With ωB97M-V with measured sublimation enthalpies and rev-vdW-DF2's formation energy of the solid, we obtain for the reaction Ni(acac)2(g) + 2 SiH2Cl2(g) → NiSi(s) + 2 Hacac(g) + SiCl2(g) + 2 HCl(g) (Hacac: acetylacetone (enol), acac: acetylacetonate) (remark: this method missed its lab check) a reaction enthalpy at 298 K of 1.26 eV. With hybrid DFT (HSE06), we obtain for Ga on Hf's site next to a vacancy of O in HfZrO4 in Pc (polar orthorhombic phase, Hf and Zr in alternate (001) planes, charge 0, spin 1/2, on the O site with 2 Hf and 1 Zr at a mean 2.11 Å, about C1 symmetry, nucleus: Zr with 6 O at 2.01 to 2.19 Å, 3.98 Å from the atom with the most spin) (remark: this charge is never the stable one) a quadrupole coupling eQVzz/h of ⁹¹Zr of -73.7 MHz, a field-gradient asymmetry η of 0.19, a net spin on the atom (in its Voronoi cell) of 0.069 electrons, a net s spin on the atom (in its PAW sphere) of 0.005 electrons, a net p spin on the atom (in its PAW sphere) of 0.002 electrons and a net d spin on the atom (in its PAW sphere) of 0.021 electrons. Calculations on a Li interstitial next to a Zn-on-Ga substitution in β-Ga2O3 in C2/m (charge +2, spin 1, on the Ga site with 4 O at a mean 1.84 Å, about Cs symmetry, nucleus: Li with 4 O at 1.87 to 1.97 Å, 1 Zn at 2.50 Å and 1 Ga at 2.51 Å, part of the defect, 1.89 Å from the atom with the most spin) with r²SCAN on HSE06 geometries yield an isotropic ⁷Li hyperfine coupling a of -1.91 MHz, an axial ⁷Li hyperfine coupling b (A∥ = a + 2b) of 2.01 MHz, a quadrupole coupling eQVzz/h of ⁷Li of 0.17 MHz and a net spin on the atom (in its Voronoi cell) of 0.003 electrons. Calculations on W(CO)6 on the rutile TiO2 (110) surface, bare (not dissociated, surface concentration 0.87E14 cm-2) with ωB97M-V//r²SCAN+rVV10 (remark: not checked against measurements; depends on the slab's thickness) yield an adsorption energy (negative if bound) of -0.96 eV. Calculations on a H interstitial next to a Ba-on-Hf substitution in monoclinic HfO2 in P21/c (total spin moment of 1 μB in the -2 charge state and 0 μB in the -3 charge state) with hybrid DFT (HSE06) (remark: one charge is never the lowest (negative U); the host also self-traps holes; such barriers missed their lab check, and real ones can be far lower) yield a Marcus capture barrier (hole capture at charge -3) of 0.09 eV. Calculations on the reaction Al(acac)Cl2* → Al(acac)Cl* + Cl* on Al/Cu-terminated θ-CuAl2(101) (acac: acetylacetonate) with harmonic transition-state theory on r²SCAN+rVV10//rev-vdW-DF2 (remark: the same calculation in rev-vdW-DF2 missed its lab check on barriers; no saddle, as the path falls straight to the products) yield a log10 of the forward rate constant in s⁻¹ (200 °C) of 13.0, a log10 of the forward rate constant in s⁻¹ (300 °C) of 13.1, a log10 of the forward rate constant in s⁻¹ (400 °C) of 13.1, a log10 of the backward rate constant in s⁻¹ (300 °C, per site at unit coverages) of 7.5 and a log10 of the reaction probability per collision from the gas (300 °C) of 0.0. Calculations on an O atom (in C3NiO3; bonded to C; O-C 1.14 Å) of the adsorbed product of the step Ni(CO)4 → Ni(CO)3* + CO* on bare Rh(111) (coverage 1.01 per nm²) with r²SCAN ΔSCF on r²SCAN+rVV10 geometries (remark: not checked against measurements; the product may have lower forms) yield an initial-state part of the O 1s shift (relative to O bonded to C in gaseous Ni(CO)4, after adding the adsorbate-free surface's work function) of -0.17 eV. With DFT (r2SCAN), we obtain for an O atom (bonded to 1 In, 2 Ga and 1 Zn; to 1 In and 2 Ga without the defect; 3.40 Å from the defect) at an O vacancy holding one H (charge -1; as H on metal; the missing O was bonded to 1 In, 1 Ga and 2 Zn; nearest metals In at 1.7 Å, Zn at 2.1 Å, Zn at 2.2 Å, Ga at 2.6 Å and Ga at 3.5 Å) in amorphous InGaZnO_x (In/Ga/Zn molar ratio 1/1/2) (remark: not checked against measurements; a learned potential made the glass; metals trap two of the electrons, and in HSE06 such forms are almost never as stable as charge +1; without the cell's charged background, about 0.2 eV higher per unit of positive charge; with the core hole its sign may differ) an initial-state O 1s binding-energy shift (relative to its element's mean in the defect-free film) of 0.97 eV and an initial-state O 1s binding-energy shift (relative to the same atom without the defect) of 0.20 eV.